Computed values

compound, symmetry, system, method, remark, binding energy (positive for attraction) [eV]
molybdenum (Mo), "Im-3m, no. 229", "defect pair formed by two off-centre F-on-Mo substitutionals, 108-site supercell, F pair at 2.32 Å on lattice sites 2.73 Å apart, no neighbours of the host in common, 4 Mo neighbours per F", PBEsol on rescaled r²SCAN geometries, "the same calculation in r2SCAN missed its lab check on indium's pairs in Cu and Ag; may include binding to the vacancy beside F; the interaction reaches far, so further shells and periodic images may matter", 2.010